{"compound": "CdZnCl4", "system": "sheet", "method": "PBE+D4+U", "IP [eV]": 7.90}
{"compound": "Li2TaNbO6", "space_group": "Amm2", "system": "Nb_Li×, calculated in a cell of 30 atoms", "method": "LDA", "calculated largest eigenvalue gap in the neighborhood of the Fermi level [eV]": 2.211, "calculated ε(lowest unoccupied) − ε(highest occupied) [eV]": 0.242}
{"compound": "BaCdSbF", "space_group": "P4/nmm", "system": "(100)-oriented surface, 9.1 Å slab", "method": "PET-OMat-S (machine-learned potential)", "specific surface energy [J/m²]": 0.45}
{"compound": "willemite-II Si3N4", "space_group": "I-43d", "system": "Al_Si, 1 out of 12", "method": "MACE-MPA-0 (machine-learned potential)", "energy of substitution [eV]": 0.60}
{"compound": "beta-GaN", "system": "(110)-oriented surface, 4.8 Å slab", "method": "LDA", "remark": "doubtful: it includes the strain energy of another functional's geometry", "specific surface energy [J/m²]": 2.43}
{"compound": "B1 SrS", "method": "GGA-PBEsol", "vL (polycrystal) [km/s]": 5.168, "transverse sound velocity vt of the polycrystalline aggregate [km/s]": 3.049, "Debye temperature from elastic constants [K]": 336.6}
{"compound": "CdCr2S4", "space_group": "I4_1/amd", "system": "Al_Cd, 1 out of 4", "method": "GGA-PBE", "a-axis length [angstrom]": 7.241, "cell parameter along the c axis [angstrom]": 10.24, "average distance from the dopant site to its 4 nearest neighbors [angstrom]": 2.322, "change in cell volume per atom [%]": -2.199}
{"compound": "Cu2GaAlO4", "space_group": "Pnnm", "system": "(001)-oriented surface, 5.8 Å slab", "method": "HSEsol", "calculated minimum direct energy gap [eV]": 2.578}
{"compound": "vacancy-ordered double perovskite Rb2SnCl6", "space_group": "Fm-3m", "method": "GGA-PBEsol", "highest Gamma-point phonon wavenumber of the calculated cell [1/cm]": 299.2}
{"compound": "NaCl-type CdS", "system": "(110)-oriented surface, 13.3 Å slab", "method": "HSE06", "calculated VBM–CBM gap [eV]": 0.70, "experiment": "bulk CdS (phase not stated): band gap 2.4 eV (bulk crystal)"}
{"compound": "CSi3", "space_group": "R3m", "system": "(11-20)-oriented surface, 8.5 Å slab", "method": "r²SCAN", "vacuum work function [eV]": 4.85}
{"compound": "α-Sn", "space_group": "Fd-3m", "system": "(111)-oriented surface, H-terminated 15.1 Å slab", "method": "GGA-PBEsol", "remark": "doubtful", "N(E) within ~0.2 eV of EF [states/eV per atom]": 0.025}
{"compound": "LiAc4HgGe2", "space_group": "R-3m", "method": "r²SCAN", "a-axis length [angstrom]": 5.589, "cell parameter along the c axis [angstrom]": 27.53}
{"compound": "TaWO4", "space_group": "Cmmm", "method": "GGA-PBE", "N(E) within ~0.2 eV of EF [states/eV per atom]": 0.510}
{"compound": "RuNiAl2", "space_group": "P4/mmm", "system": "(110)-oriented surface, 4.2 Å slab", "method": "GGA-PBE", "remark": "doubtful: it includes the strain energy of another functional's geometry", "specific surface energy [J/m²]": 2.04}
{"compound": "WCrS2Se2", "space_group": "P3m1", "system": "Sb_S (next to 3 Cr), 1-in-8 doping, with -2% equibiaxial strain parallel to (0001)", "method": "LDA", "calculated largest eigenvalue gap in the neighborhood of the Fermi level [eV]": 0.553, "calculated ε(lowest unoccupied) − ε(highest occupied) [eV]": 0.000}
{"compound": "InGaAl3As5", "space_group": "R3m", "method": "GGA-PBE", "a-axis length [angstrom]": 4.118, "cell parameter along the c axis [angstrom]": 50.45}
{"compound": "WAlAs", "space_group": "I4mm", "method": "GGA-PBEsol", "N(E) within ~0.2 eV of EF [states/eV per atom]": 0.153, "mean Fermi velocity ⟨vF⟩ [10⁵ m/s]": 4.217}
{"compound": "Co2PtNiAl4", "space_group": "P4/mmm", "method": "GGA-PBEsol", "a-axis length [angstrom]": 2.814, "cell parameter along the c axis [angstrom]": 12.26, "density ρ [g/cc]": 8.201, "average nearest-neighbour interatomic distance [angstrom]": 2.484, "separation of the closest pair of atoms [angstrom]": 2.453}
{"compound": "NaLiV2O6", "space_group": "C2/c", "system": "(001) surface, 10.7 Å film", "method": "GGA-PBEsol", "IP [eV]": 7.44}
{"compound": "Hf3S3TeSe2", "space_group": "P31m", "method": "PBE+D3(BJ)", "remark": "doubtful: the gap is so narrow that the bands may be inverted", "conduction-band effective mass [mₑ]": 0.48}
{"compound": "ordered Si0.5Ge0.25Sn0.25", "space_group": "P-4m2", "system": "Sb_Sn, 1-in-8 doping, with +0.75% equibiaxial strain parallel to (001)", "method": "GGA-PBE", "remark": "doubtful", "energy of substitution [eV]": 0.55}
{"compound": "In3Ga2Sb2As3", "space_group": "Cm", "system": "neutral H interstitial, 30-atom cell, from the pure elements", "method": "LDA", "remark": "doubtful: it includes the strain energy of another functional's geometry", "ΔEf [eV]": 0.32}
{"compound": "rock-salt SnTe", "space_group": "Fm-3m", "system": "(001) surface, 12.6 Å film", "method": "GGA-PBE", "remark": "doubtful: it includes the strain energy of another functional's geometry", "specific surface energy [J/m²]": 0.13}
{"compound": "ordered InAs0.5P0.5", "space_group": "P-4m2", "method": "PBE+D3(BJ)", "volume per atom [Å³/atom]": 26.8}
{"compound": "HfNbCN", "space_group": "P3m1", "system": "W_Nb, doped with 25% tungsten", "method": "GGA-PBE", "remark": "doubtful", "N(E) within ~0.4 eV of EF [states/eV per atom]": 0.269}
{"compound": "AgCu3O2", "space_group": "R-3m", "system": "(0001)-oriented surface, 12.3 Å slab", "method": "PBEsol+U+D3", "calculated VBM–CBM gap [eV]": 0.89}
{"compound": "Bi2O3", "space_group": "R-3c", "system": "(0001)-oriented surface, 4.6 Å slab", "method": "HSE06@PBE", "IP [eV]": 5.27}
{"compound": "TaNb2Co3", "space_group": "P4/mmm", "method": "r²SCAN", "N(E) within ~0.4 eV of EF [states/eV per atom]": 0.467, "spin polarisation near the Fermi level [%]": 39.61, "maximum atom-resolved spin moment [Bohr magnetons]": 1.710}
{"compound": "Zn2AsBr", "system": "2D form", "method": "LDA", "remark": "doubtful", "IP [eV]": 4.38}
{"compound": "NaNO2", "space_group": "Imm2", "system": "(110)-oriented surface, 11.9 Å slab", "method": "r²SCAN", "IP [eV]": 6.02}
{"compound": "Ta2Ga3", "space_group": "P4/m", "method": "GGA-PBEsol", "a-axis length [angstrom]": 6.309, "cell parameter along the c axis [angstrom]": 3.982, "density ρ [g/cc]": 11.96, "average nearest-neighbour interatomic distance [angstrom]": 2.631, "separation of the closest pair of atoms [angstrom]": 2.602}